Simulation summary

Al2S3 (space group C2/m), (100) surface, 14.9 Å film
functional: DFT (LDA)
E_surf: 0.41 J m⁻²

Cs2PdTeO6 (space group P-3m1), (11-20) surface, 12.8 Å film
functional: DFT (r2SCAN)
E_surf: 0.29 J m⁻²

Hf2CoGe2 (space group P4/mbm), (100) surface, 12.4 Å film
functional: r2SCAN+rVV10
E_surf: 2.05 J m⁻²

hexagonal Ca2Pd6Ge3 (10-10) (space group P-62m), 12.6 Å slab
functional: r2SCAN+SOC
remark: doubtful: it includes the strain energy of another functional's geometry
E_surf: 1.04 J m⁻²

monoclinic HgZn2Se3 (010) (space group Cc), 6.2 Å slab
functional: DFT (r2SCAN)
E_surf: 0.33 J m⁻²

trigonal CdZn2STe2 (11-20) (space group P3m1), 8.5 Å slab
functional: mBEEF
remark: doubtful: it includes the strain energy of another functional's geometry
E_surf: 0.28 J m⁻²

tetragonal Y4Ru3Ni (100) (space group I4/mmm), 9.5 Å slab
functional: hybrid DFT (HSE06)
remark: doubtful: it includes the strain energy of another functional's geometry
E_surf: 1.62 J m⁻²

orthorhombic Pd2Ge3 (100) (space group Pnma), 8.4 Å slab
functional: rev-vdW-DF2
remark: doubtful: it includes the strain energy of another functional's geometry
E_surf: 1.54 J m⁻²

BaCaNi4Ge2 (space group P-6m2), (11-20) surface, 6.1 Å film
functional: hybrid DFT (HSE06)
remark: doubtful: it includes the strain energy of another functional's geometry
E_surf: 1.13 J m⁻²

rutile TiO2 (space group P42/mnm), (110) surface, 6.5 Å film
functional: DFT (r2SCAN)
E_surf: 0.55 J m⁻²
experimental value: TiO2 (rutile, P42/mnm): mean surface energy 2.2 J/m² (surface enthalpy)

MnNi3 (space group P63/mmc), (0001) surface, 6.1 Å film
functional: MEAM (force field)
E_surf: 1.53 J m⁻²

rhombohedral Ni3Si4 (10-11) (space group R-3m), 9.3 Å slab
functional: MACE-MPA-0 (machine-learned potential)
E_surf: 1.33 J m⁻²

orthorhombic BaCo2Ga5 (100) (space group Immm), 10.1 Å slab
functional: DFT (r2SCAN)
E_surf: 1.14 J m⁻²

monoclinic Hf2Ti4In3 (100) (space group C2/m), 20.7 Å slab
functional: HSEsol
remark: doubtful: it includes the strain energy of another functional's geometry
E_surf: 1.90 J m⁻²

tetragonal Fe3GaAl2 (110) (space group P4/mmm), 8.1 Å slab
functional: DFT (PBEsol)
E_surf: 2.02 J m⁻²

V8Mo (space group I4/mmm), (101) surface, 8.5 Å film
functional: DFT (r2SCAN)
E_surf: 2.81 J m⁻²

rhombohedral Pt4B (0001) (space group R-3m), 21.0 Å slab
functional: hybrid DFT (HSE06)
remark: doubtful: it includes the strain energy of another functional's geometry
E_surf: 1.41 J m⁻²

AgZn2Ga (space group R3m), (11-20) surface, 7.3 Å film
functional: hybrid DFT (HSE06)
remark: doubtful: it includes the strain energy of another functional's geometry
E_surf: 0.75 J m⁻²

trigonal Nb4V2Mo3 (11-20) (space group P-3m1), 4.5 Å slab
functional: DFT (PBEsol)
E_surf: 2.71 J m⁻²

tetragonal Y5RhPd4 (101) (space group P4/mmm), 10.1 Å slab
functional: DFT (PBEsol)
E_surf: 1.53 J m⁻²

orthorhombic Zr2Ti3C5 (001) (space group Immm), 7.9 Å slab
functional: SOGGA
remark: doubtful: it includes the strain energy of another functional's geometry
E_surf: 3.57 J m⁻²

tetragonal RuRh2Ga3 (110) (space group P4/mmm), 8.5 Å slab
functional: PET-MAD-S 1.6 (machine-learned potential)
E_surf: 1.70 J m⁻²

Ru2CoAl3 (space group P4/mmm), (101) surface, 8.4 Å film
functional: r2SCAN+SOC
remark: doubtful: it includes the strain energy of another functional's geometry
E_surf: 2.66 J m⁻²

Ni2AuCu8 (space group C2/m), (001) surface, 16.5 Å film
functional: EAM (force field)
E_surf: 1.85 J m⁻²